Calculated properties

compound	symmetry	theory	result
full-Heusler Fe2TiSi	-	r2SCAN	slope of the VB edge energy vs. temperature at T = 300 K in a fixed cell 0.06 meV/K; shift of the valence band top due to zero-point vibrations in a fixed cell 22 meV; VB edge energy shift ΔEv at 300 K excluding lattice expansion 31 meV
calcium indium phosphide (CaIn2P2)	P6_3/mmc	r2SCAN	CBM shift per unit temperature at 300 K excluding lattice expansion -0.20 meV/K; CBM ZPR (fixed lattice) -35 meV; CBM renormalization at 300 K without thermal expansion -76 meV
1:2 ordered perovskite barium magnesium niobate	-	r2SCAN	slope of the VB edge energy vs. temperature at T = 300 K in a fixed cell 0.32 meV/K; shift of the valence band top due to zero-point vibrations in a fixed cell 266 meV; VB edge energy shift ΔEv at 300 K excluding lattice expansion 311 meV
Sr3SiO	Pnma	r2SCAN	CBM shift per unit temperature at 300 K excluding lattice expansion 0.00 meV/K; CBM ZPR (fixed lattice) -18 meV; CBM renormalization at 300 K without thermal expansion -15 meV